Calculated properties

hexagonal MoV2S6 (P63/mmc) by r²SCAN+rVV10 → mean atomic volume 17.8 Å³/atom
CuSi2N3 (Cmc21) by r2SCAN → mean atomic volume 9.9 Å³/atom
hexagonal IrMn4Te5 (P63/mmc), double counting: following, bands: r2scan, kelvin: 600 by r²SCAN+DMFT at 600 K → spectral weight on magnetic ions normalised to the total at the poorer edge of the DMFT energy gap, assigned 0 if there is no gap or a broad band sets it 0.00 %
monoclinic Al3ScO6 (Cc) by r2SCAN → theoretical density 3.68 g/cm3, E_hull (compound itself excluded from the hull) 93 meV per atom, cohesive energy 6.54 eV/atom
triclinic TiHfAg2O5 (P-1) by r2SCAN → theoretical density 7.17 g/cm3, E_hull (compound itself excluded from the hull) 67 meV per atom, cohesive energy 5.80 eV/atom
cubic Au3V (Pm-3m) by r²SCAN+rVV10 → maximum magnetic moment on an individual atom 2.70 μB, magnetization 0.00 T, absolute DOS spin polarization at EF 0.00 %, E(lowest non-FM order) − E(FM) -36.3 meV per magnetic atom
orthorhombic K2BC3N3 (Fdd2) by r2SCAN → net magnetic moment μ 0.00 Bohr magnetons per atom
tetragonal InAgPo2 (I-42d) by r²SCAN+rVV10 → mean atomic volume 36.6 Å³/atom